Calculated properties

When Ra2CeIrO6 [Fm-3m, No. 225] is calculated with DFT (r2SCAN), the DOS at EF is 0.41 per eV per atom. We ran DFT (r2SCAN) on La8C3N [P63mc, No. 186] and found that its DOS at EF is 0.49 per eV per atom. We ran DFT (r2SCAN) on La7Ru2Sn2 [Imm2, No. 44] and found that its DOS at EF is 0.91 per eV per atom. We ran DFT (r2SCAN) on NbV2Al2 [C2/m, No. 12] and found that its DOS at EF is 0.44 per eV per atom. When HfZr2Ni2Pd2P4 [Pm, No. 6] is calculated with DFT (r2SCAN), the DOS at EF is 0.18 per eV per atom. When La2Cu4Sn3Ge [P-4m2, No. 115] is calculated with DFT (r2SCAN), the DOS at EF is 0.35 per eV per atom. When Ti3ZnC [Cmcm, No. 63] is calculated with DFT (r2SCAN), the DOS at EF is 0.59 per eV per atom. We ran DFT (r2SCAN) on BaCuGa2Si [Imm2, No. 44] and found that its DOS at EF is 0.29 per eV per atom. When Mg14ZrV [Amm2, No. 38] is calculated with DFT (r2SCAN), the DOS at EF is 0.42 per eV per atom. We ran DFT (r2SCAN) on Sr5Ca [Amm2, No. 38] and found that its DOS at EF is 0.48 per eV per atom. When Y2Pt3GeSi4 [P-4m2, No. 115] is calculated with DFT (r2SCAN), the DOS at EF is 0.28 per eV per atom. When ErZnSn2 [P4/nmm, No. 129] is calculated with DFT (r2SCAN), the DOS at EF is 0.38 per eV per atom.